DFT results

| Crystal | Symmetry | Case | Method | Remark | Result |
|---|---|---|---|---|---|
| TiGe | - | (001) film, about 9 Å thick, with Zr for the outermost Ti | GGA-PBEsol | - | density of states within about 0.2 eV of the Fermi energy 0.383 states/eV per atom |
| Zr4SnC2Se (11-20) | #187 | 6.8 Å thick | r²SCAN | - | density of states within about 0.2 eV of the Fermi energy 0.585 states/eV per atom |
| Ru-Pt-Pd compound RuPt5Pd4 | #123 | - | vdW-DF | - | density of states within about 0.2 eV of the Fermi energy 1.604 states/eV per atom |
| V4InC2As | P-6m2 | (11-20) surface, 4.5 Å film | HISS | - | density of states within about 0.2 eV of the Fermi energy 0.251 states/eV per atom |
| Ni-Sn compound Ni2Sn3 | #194 | (0001) facet, 6.2 Å thick | r²SCAN | - | density of states within about 0.2 eV of the Fermi energy 0.538 states/eV per atom |
| CrMoAs2 (chromium molybdenum arsenide) | #26 | (010) facet, 6.2 Å thick | LDA | - | density of states within about 0.2 eV of the Fermi energy 0.836 states/eV per atom |
| LaCoGeN | #129 | - | r²SCAN | - | density of states within about 0.2 eV of the Fermi energy 0.454 states/eV per atom |
| platinum dibismuthide (010) | #58 | 10.2 Å thick | HISS+SOC | - | density of states within about 0.2 eV of the Fermi energy 0.388 states/eV per atom |
| Ru-Cu-Al compound Ru3CuAl8 | #71 | (010) facet, 8.3 Å thick | HISS | - | density of states within about 0.2 eV of the Fermi energy 0.137 states/eV per atom |
| Mg-Ti compound MgTi | #129 | (101) facet, 16.4 Å thick | r2SCAN+rVV10 | - | density of states within about 0.2 eV of the Fermi energy 0.663 states/eV per atom |
| Co2PtNi2 | - | (110) film, about 7 Å thick (on the ordered crystal's own axes), with Al for the outermost Pt | HSE | doubtful: the cells may be in different spin or electronic states, so their differences needn't come from the stated change | density of states within about 0.2 eV of the Fermi energy 0.233 states/eV per atom; spin polarization near the Fermi level 4.28 %; largest atomic spin magnetic moment 2.191 μ_B |
| Ba-Cu-Zn compound Ba2CuZn | #194 | - | HISS | - | density of states within about 0.2 eV of the Fermi energy 0.725 states/eV per atom |
| PtCoGe (platinum cobalt germanide) | #156 | (11-20) facet, 4.0 Å thick | r²SCAN | - | density of states within about 0.2 eV of the Fermi energy 0.405 states/eV per atom; spin polarization near the Fermi level -12.43 %; largest atomic spin magnetic moment 2.052 μ_B |
| Ti-Nb compound Ti5Nb2 | #15 | (001) facet, 8.0 Å thick | r²SCAN | - | density of states within about 0.2 eV of the Fermi energy 1.365 states/eV per atom |
| In-Au-Cu-Bi compound InAuCuBi | #156 | (11-20) facet, 4.3 Å thick | GGA-PBEsol | doubtful | density of states within about 0.2 eV of the Fermi energy 0.570 states/eV per atom |
| Ca-Zn-Pb compound Ca5ZnPb3 | #193 | (11-20) facet, 9.4 Å thick | r2SCAN+SOC | - | density of states within about 0.2 eV of the Fermi energy 0.650 states/eV per atom |
| La3Al3Si (lanthanum aluminum silicide) | #44 | (010) facet, 6.6 Å thick | HSE12+SOC | - | density of states within about 0.2 eV of the Fermi energy 0.580 states/eV per atom |
| Ti4SnBiN2 (titanium tin bismuth nitride) | #187 | (11-20) facet, 4.8 Å thick | r²SCAN | - | density of states within about 0.2 eV of the Fermi energy 0.620 states/eV per atom |
| BaPdNiGa | R3m | (11-20) surface, 6.4 Å film | GGA-PBEsol | - | density of states within about 0.2 eV of the Fermi energy 0.540 states/eV per atom |
| Y4InSnC2 (yttrium indium tin carbide) | #187 | (11-20) facet, 5.4 Å thick | GGA-PBEsol | - | density of states within about 0.2 eV of the Fermi energy 0.468 states/eV per atom |
| MnCoGa | I4mm | (110) surface, 4.2 Å film | HSEsol | - | density of states within about 0.2 eV of the Fermi energy 0.324 states/eV per atom; spin polarization near the Fermi level 17.26 %; largest atomic spin magnetic moment 3.879 μ_B |
| MnIr4 | I4/m | - | LDA | not the ground state | density of states within about 0.2 eV of the Fermi energy 1.108 states/eV per atom; spin polarization near the Fermi level 14.28 %; largest atomic spin magnetic moment 2.190 μ_B |
| Pd-Au-Sn compound PdAu3Sn6 | #14 | (001) facet, 4.8 Å thick | r²SCAN | - | density of states within about 0.2 eV of the Fermi energy 0.404 states/eV per atom |
| Mg-Ta-Ru compound MgTaRu2 | #225 | (110) facet, 8.8 Å thick | WC | - | density of states within about 0.2 eV of the Fermi energy 0.838 states/eV per atom |